{"formula": "ZrRuAl", "sg": "Cmcm", "xc": "r2SCAN+SOC", "density of electronic states g(E) within roughly 0.2 eV on either side of the Fermi level [states/eV per atom]": 0.532}
{"formula": "(001)-oriented HfTi2Sb surface", "sg": "Cmcm", "case": "3.9 Å film", "xc": "r²SCAN", "density of electronic states g(E) within roughly 0.2 eV on either side of the Fermi level [states/eV per atom]": 1.620}
{"formula": "Pt2GaSi", "sg": "P2_1/m", "xc": "GGA-PBEsol", "density of electronic states g(E) within roughly 0.2 eV on either side of the Fermi level [states/eV per atom]": 0.224, "Voigt–Reuss–Hill shear modulus [GPa]": 68.85, "Hill-averaged Young's modulus [GPa]": 183.0, "Poisson's ratio (Voigt–Reuss–Hill average)": 0.329, "isotropic aggregate VP [km s⁻¹]": 4.508, "transverse sound velocity vt of the polycrystalline aggregate [km s⁻¹]": 2.277}
{"formula": "(101)-oriented YHfCu4 surface", "sg": "P4/mmm", "case": "9.3 Å film", "xc": "AM05", "density of electronic states g(E) within roughly 0.2 eV on either side of the Fermi level [states/eV per atom]": 0.767}
{"formula": "BaSi2", "sg": "C2/m", "xc": "GGA-PBEsol", "density of electronic states g(E) within roughly 0.2 eV on either side of the Fermi level [states/eV per atom]": 0.371}
{"formula": "HfTaS3Se", "sg": "Pm", "xc": "HSE06+D3(BJ)", "density of electronic states g(E) within roughly 0.2 eV on either side of the Fermi level [states/eV per atom]": 0.287}
{"formula": "(100)-oriented WPd2 surface", "sg": "Immm", "case": "5.5 Å film", "xc": "GGA-PBEsol", "density of electronic states g(E) within roughly 0.2 eV on either side of the Fermi level [states/eV per atom]": 0.551}
{"formula": "SrMnNiAs2", "sg": "I-4m2", "xc": "DFT-LDA", "density of electronic states g(E) within roughly 0.2 eV on either side of the Fermi level [states/eV per atom]": 0.945, "spin polarization P close to the Fermi level [%]": 0.66, "maximum atom-resolved spin moment [μB]": 2.307}
{"formula": "(100)-oriented YVGe surface", "sg": "P4/nmm", "case": "5.8 Å film", "xc": "DFT-LDA", "density of electronic states g(E) within roughly 0.2 eV on either side of the Fermi level [states/eV per atom]": 1.362, "maximum atom-resolved spin moment [μB]": 0.000}
{"formula": "(11-20)-oriented CaPtAs surface", "sg": "P-6m2", "case": "4.2 Å film", "xc": "r²SCAN", "density of electronic states g(E) within roughly 0.2 eV on either side of the Fermi level [states/eV per atom]": 0.623}
{"formula": "(001)-oriented TiPt surface", "sg": "Pnma", "case": "10.9 Å film", "xc": "rMS-RPBEl", "density of electronic states g(E) within roughly 0.2 eV on either side of the Fermi level [states/eV per atom]": 0.771}
{"formula": "V8Ir", "sg": "I4/mmm", "case": "(110) surface, 18.8 Å film", "xc": "r2SCAN+SOC", "density of electronic states g(E) within roughly 0.2 eV on either side of the Fermi level [states/eV per atom]": 1.065}
{"formula": "Cu2MoCl6", "sg": "R3", "case": "sheet, 1 layer", "xc": "rVV10", "density of electronic states g(E) within roughly 0.2 eV on either side of the Fermi level [states/eV per atom]": 0.581, "spin polarization P close to the Fermi level [%]": 99.98, "maximum atom-resolved spin moment [μB]": 1.663}
{"formula": "(11-20)-oriented Cr4ZnC2P surface", "sg": "P-6m2", "case": "5.7 Å film", "xc": "HISS", "density of electronic states g(E) within roughly 0.2 eV on either side of the Fermi level [states/eV per atom]": 0.180, "spin polarization P close to the Fermi level [%]": 33.91, "maximum atom-resolved spin moment [μB]": 2.900}
{"formula": "(001)-oriented Y5Ir2 surface", "sg": "C2/c", "case": "7.1 Å film", "xc": "DFT-LDA", "density of electronic states g(E) within roughly 0.2 eV on either side of the Fermi level [states/eV per atom]": 1.004}
{"formula": "Zr2TiSnTe8", "sg": "P2/m", "case": "two-dimensional (2D) nanosheet, 2 layers", "xc": "r²SCAN", "density of electronic states g(E) within roughly 0.2 eV on either side of the Fermi level [states/eV per atom]": 0.261}
{"formula": "Ag4Cu", "sg": "P4/nmm", "xc": "HSE12", "density of electronic states g(E) within roughly 0.2 eV on either side of the Fermi level [states/eV per atom]": 0.225}
{"formula": "(100)-oriented SrAg4Ge2 surface", "sg": "Cmmm", "case": "8.8 Å film", "xc": "HSE", "remark": "doubtful", "density of electronic states g(E) within roughly 0.2 eV on either side of the Fermi level [states/eV per atom]": 0.328}
{"formula": "AuSb", "sg": "Fm-3m", "case": "(110) surface, 10.0 Å film", "xc": "DFT-LDA", "density of electronic states g(E) within roughly 0.2 eV on either side of the Fermi level [states/eV per atom]": 0.673}
{"formula": "(100)-oriented CoPtPdNi surface", "sg": "I-4m2", "case": "7.5 Å film", "xc": "HSE", "density of electronic states g(E) within roughly 0.2 eV on either side of the Fermi level [states/eV per atom]": 0.304, "spin polarization P close to the Fermi level [%]": -30.22, "maximum atom-resolved spin moment [μB]": 2.537}
{"formula": "(010)-oriented Y2IrNi surface", "sg": "Amm2", "case": "7.7 Å film", "xc": "DFT-LDA", "density of electronic states g(E) within roughly 0.2 eV on either side of the Fermi level [states/eV per atom]": 0.748}
{"formula": "Rh2MoO6", "sg": "P42/mnm", "case": "(001) surface, 18.0 Å film", "xc": "GGA-PBEsol", "density of electronic states g(E) within roughly 0.2 eV on either side of the Fermi level [states/eV per atom]": 0.561}
{"formula": "Ti3Te2", "sg": "I4/mmm", "xc": "rVV10", "density of electronic states g(E) within roughly 0.2 eV on either side of the Fermi level [states/eV per atom]": 0.942}
{"formula": "AlB2-type uranium diboride", "xc": "GGA-PBEsol", "density of electronic states g(E) within roughly 0.2 eV on either side of the Fermi level [states/eV per atom]": 0.882, "average vF [10⁵ m/s]": 2.702}